Crystal & Case & Method & Remark & ⁶⁷Zn NQCC (C_Q) [MHz] \\
\hline
InGaZnO$_4$ in a low-density amorphous state at 4.75 g/cm³ & Zn atom (bonded to 4 O at 1.91 to 1.99 Å), sample 6, generated by quenching, no defect introduced & LAK on r2SCAN geometries & such values missed their lab check; a learned potential made the glass; the sign means little, as η is near 1 & 18.8 \\